First-principles data

ωB97X-D3(BJ) gives the gas-phase oxidative addition WCp2 + HI → WHCp2I a Hirshfeld charge on the W in the product of 0.23 e.